Simulation summary

r²SCAN+rVV10 predicts that the reaction Si2H6(g) → SiH3* + SiH3* (dissociative adsorption) at the two atoms of one dimer (bare As and bare As) on clean AlAs(001)-c(4×4)β (mid-block dimer, 1.28 nm² cell) (remark: other bonds change too) has a change in the cell's outward dipole with the products adsorbed, from the surface before the step of 0.39 e Å.

r²SCAN+rVV10 gives the etch step (*Si)2(*SiH)SiBr + Br2(g) → (*Si)(*SiH)SiBr2 + *SiBr (Br2 breaking the Si-Si back bond) on Si(100)-(2×1), with one H on each dimer atom (1.18 nm² cell) a change in outward dipole moment per cell after the reaction step and removal of any gaseous product, relative to the surface before the step of -0.10 e Å.

r²SCAN+rVV10 gives the etch step (*Ge)2(*GeH)Si(OH) + HF(g) + H2O(g) → (*Ge)2SiF(OH) + *GeH2 + H2O(g) (HF breaking the Si-Ge dimer bond, with H2O as the proton's relay) on slab of Si₀.₅Ge₀.₅(100) with OH and H bonded to the Si and Ge atoms of each dimer, respectively, on alternating sides of the row (cleavage of the 2.46 Å bond of the Si initially coordinated by O at 1.66 Å and Ge at 2.39, 2.39 and 2.46 Å, cell area 1.22 nm²) (remark: one random arrangement of the alloy) a change in outward dipole moment per cell after the reaction step and removal of any gaseous product, relative to the surface before the step of -0.35 e Å.

r²SCAN+rVV10 gives the reaction GaCl3(g) → GaCl2* + Cl* (dissociative adsorption; GaCl2 goes to the Al atom and Cl to the N atom) at two bonded surface atoms (bare Al and bare N) on pristine (112̄0) facet of AlN (periodic cell with a 1.07 nm² cross section) a change in outward electric dipole moment per cell on forming the activated complex from the unreacted surface of -0.30 e Å.

r²SCAN+rVV10 predicts that the etch step (*Ge)GeH3 + HCl(g) → *GeH + GeH3Cl(g) (HCl breaking the last Ge-Ge back bond) on Ge(111) with a monolayer of H (one on each outermost Ge atom) (periodic slab with a lateral area of 1.25 nm²) has a change Δp in the outward component of the cell's electric dipole moment from the starting surface to the activated complex of -0.40 e Å, a Hirshfeld charge on the reacting Cl atom at the transition state of -0.34 e, a Hirshfeld charge on the reacting H atom at the transition state of -0.04 e and a change in outward dipole moment per cell after the reaction step and removal of any gaseous product, relative to the surface before the step of -0.01 e Å.

r²SCAN+rVV10 predicts that the etch step PF3(g) → F (on 1 Ga) + PF2 (on 1 As) (PF3 breaking its P-F bond) on bare GaAs(110) (1.35 nm² cell) has a change Δp in the outward component of the cell's electric dipole moment from the starting surface to the activated complex of -0.23 e Å and a change in outward dipole moment per cell from the initial surface to the adsorbed products of -0.11 e Å.

r²SCAN+rVV10 gives the etch step (*O)SiF3 + HF(g) + H2O(g) → *OH + H2O(g) + SiF4(g) (HF breaking the last Si-O back bond, with H2O as the proton's relay; once the site has reacted with 2 HF) on α-quartz SiO₂(101̄0) with 7.6 × 10¹⁴ vicinal silanols cm⁻² (periodic slab with a lateral area of 1.31 nm²) a change in outward dipole moment per cell after the reaction step and removal of any gaseous product, relative to the surface before the step of -0.04 e Å.

r²SCAN+rVV10 gives the etch step *AsH2 + *AsH → *As + AsH3(g) (AsH3 forming from AsH2 and a neighbouring AsH; once the site has reacted with 3 HCl) on uncovered In₀.₅Ga₀.₅As (110) crystal face (periodic slab with a lateral area of 1.46 nm²) (remark: other bonds change too; the alloy is an ordered stand-in; the product's form varies between like surfaces) a change in outward dipole moment per cell after the reaction step and removal of any gaseous product, relative to the surface before the step of -0.08 e Å.

r²SCAN+rVV10 gives the reaction N-H* + SiH3(NiPr2) → N-SiH3* + HNiPr2 (first ligand exchange) on GaN(101̄0) with every surface Ga capped by one NH₂ and every surface N by one H (periodic cell with a 0.99 nm² cross section) a change in outward dipole moment per cell from the pre-reaction to the post-reaction surface (any gaseous product removed) of -0.13 e Å.

r²SCAN+rVV10 predicts that the etch step *Sn + *OH + HBr(g) → *Sn-Br + H2O(g) (HBr turning OH into H2O) on hydroxylated rutile SnO2(110), with 4.7 terminal OH and 4.7 bridging OH per nm² (periodic slab with a lateral area of 1.29 nm²) (remark: sensitive to the slab's thickness) has a change in outward dipole moment per cell after the reaction step and removal of any gaseous product, relative to the surface before the step of -0.14 e Å.

r²SCAN+rVV10 gives the etch step *Zn + *OH + HF(g) + HF(g) → *Zn-F + HF(g) + H2O(g) (HF turning OH into H2O, with a second HF as the proton's relay) on hydroxylated wurtzite ZnO(0001), with 5.6 bridging OH per nm² (1.08 nm² cell) (remark: the polar slab has an unscreened field; the saddle covers only a later part of the step) a change Δp in the outward component of the cell's electric dipole moment from the starting surface to the activated complex of -0.53 e Å.

r²SCAN+rVV10 predicts that the etch step *Ta + *OH + HF(g) → *Ta-F + H2O(g) (HF turning OH into H2O) on amorphous Ta₂O₅ surface with a coverage of 4.7 OH/nm² (initial Ta coordination: O at 1.90, O at 1.90, O at 1.90, O at 2.04, O at 2.09, O at 2.10 Å, lateral cell area 1.27 nm²) (remark: one patch of a glass that a learned potential made; the saddle covers only a later part of the step; the surface is metastable, as it has a lower form) has a change Δp in the outward component of the cell's electric dipole moment from the starting surface to the activated complex of -0.23 e Å.

r²SCAN+rVV10 predicts that the etch step (*N)Si(OH)3 + H2O(g) → *NH + Si(OH)4(g) (H2O breaking the last Si-N back bond, with a neighbouring group of the surface as the proton's relay; once the site has reacted with 2 H2O) on (0001)-oriented β-Si₃N₄ covered by OH and NH species at respective areal densities of 6.0 and 6.0 per nm² (periodic slab with a lateral area of 1.50 nm²) (remark: the reference surface relaxed to a lower form; the surface is metastable, as it has a lower form) has a change in outward dipole moment per cell after the reaction step and removal of any gaseous product, relative to the surface before the step of 0.47 e Å.

r²SCAN+rVV10 predicts that the reaction O-H* + BEt3 → O-BEt2* + C2H6 (first ligand exchange) on α-Al₂O₃(0001) hydroxylated to 15.3 bridging OH/nm² (periodic cell with a 1.37 nm² cross section) (remark: other bonds change too) has a change in outward electric dipole moment per cell on forming the activated complex from the unreacted surface of -0.49 e Å, a highest occupied orbital energy E_HOMO of the reacted slab (vacuum level at zero, any gaseous product desorbed) of -5.71 eV, a lowest unoccupied eigenvalue of the final-state slab (E_vac = 0, any gas-phase product removed) of -0.78 eV and a change in outward dipole moment per cell from the pre-reaction to the post-reaction surface (any gaseous product removed) of -0.20 e Å.